First-principles data

wurtzite zinc oxide, -0.75% biaxial strain in the (0001) plane by LDA → hole mass (harmonic mean over directions) 0.456 m_e, energy relative to the unstrained cell 1.015 meV/atom, mean in-plane stress, positive in tension -1.808 GPa [expt.: unstrained ZnO (P63mc): hole mass = 0.59 m_e (overall value)]
zinc-blende AlAs (F-43m) by PBE+D3(BJ) → hole mass (harmonic mean over directions) 0.239 m_e
β-cristobalite silica (I-42d), -1% biaxial strain in the (001) plane by LDA → hole mass (harmonic mean over directions) 3.558 m_e, energy relative to the unstrained cell 0.268 meV/atom, mean in-plane stress, positive in tension -0.326 GPa
tetragonal perovskite lead titanate, at 5 GPa by GLLB-SC → hole mass (harmonic mean over directions) 0.501 m_e
c-boron nitride, +2% biaxial strain in the (001) plane by BLYP → hole mass (harmonic mean over directions) 0.533 m_e, energy relative to the unstrained cell 11.98 meV/atom, mean in-plane stress, positive in tension 16.06 GPa
antifluorite potassium telluride by GGA-PBE (remark: doubtful) → hole mass (harmonic mean over directions) 9.226 m_e
rock-salt sodium bromide, -0.5% biaxial strain in the (110) plane by r²SCAN → hole mass (harmonic mean over directions) 1.035 m_e, energy relative to the unstrained cell 0.215 meV/atom, mean in-plane stress, positive in tension -0.223 GPa
Nowotny–Juza LiMgAs by PBEsol+D3 → hole mass (harmonic mean over directions) 0.281 m_e
LiIS3 (P63) by GGA-PBEsol (remark: doubtful) → hole mass (harmonic mean over directions) 3.760 m_e
ScInAlN3 (P3m1) by PW91 → hole mass (harmonic mean over directions) 0.688 m_e
Ruddlesden-Popper barium orthostannate (I4/mmm), -0.8% uniaxial strain along [001] by optB88-vdW (remark: doubtful) → hole mass (harmonic mean over directions) 1.397 m_e
InB3N4 (P-43m), +0.75% biaxial strain in the (001) plane by GFN1-xTB (tight binding) → hole mass (harmonic mean over directions) 1.086 m_e, energy relative to the unstrained cell 1.107 meV/atom, mean in-plane stress, positive in tension 2.880 GPa
CdZnSe2 (P-4m2) by GGA-PBEsol → hole mass (harmonic mean over directions) 0.167 m_e, shear modulus (Hill average) 20.69 GPa, Young's modulus (Hill average) 55.53 GPa, elastic constant C11 91.34 GPa, elastic constant C12 32.01 GPa
MgZn2O3 (I4/mmm), -0.75% uniaxial strain along [001] by MS2 (remark: doubtful) → hole mass (harmonic mean over directions) 0.829 m_e
calcium carbide (CaC2) (I4/mmm), at 5 GPa by SCAN (remark: doubtful) → hole mass (harmonic mean over directions) 2.080 m_e
scheelite-type BaMoO4 (I41/a) by r²SCAN (remark: doubtful) → hole mass (harmonic mean over directions) 3.060 m_e